Calculated properties

We ran HSE06 on a statistically disordered mixed crystal of (Ga$_{x}$Al$_{1-x}$)$_{2}$Se$_{3}$ (x = 0.875) (space group Cc) and found that its energy gap E$_{g}$ from the VBM to the CB valley at k ≈ (0.36, 1, −0.37) is 2.48 eV and its bandgap to the lowest conduction state at the zone-edge wave vector (0.5, 0.5, −0.5) is 2.60 eV. When $\mathrm{N_{Se}}$ in MgZn$_{7}$Se$_{8}$ (space group F$\bar{4}$3m) (on the 16e position, fractional coordinates 0.13, 0.13, 0.13) is calculated with HSE06 (remark: further charges may be stable), the E(-1/0) - E$_{VBM}$ is 0.13 eV and the E$_{CBM}$ - E(-1/0) is 2.36 eV.